We ran HSE06 on S on Ge's site next to a vacancy of Ge in diamond-cubic Ge in Fd-3m (at the measured lattice, charge -2, C3v symmetry) and found that its average S–Ge bond length (3 bonds of the defect S, 64-site supercell, single k-point) is 2.418 Å.